shorted capacitor of wurtzite Al0.67Sc0.33N (0001) between a tungsten (110) bottom electrode and an aluminum (111) top electrode, 8 cation planes thick, ordered alloy with zigzag chains of the rarer cation, bcc W and fcc Al strained to fit the film, abrupt single-domain model, polarized toward the top interface, planes counted from the interface that the polarization points away from
functional: r2SCAN+rVV10
remark: not checked against measurements
mean Bader charge per cation in cation plane 7: 2.22 e
mean Bader charge per cation in cation plane 8: 2.05 e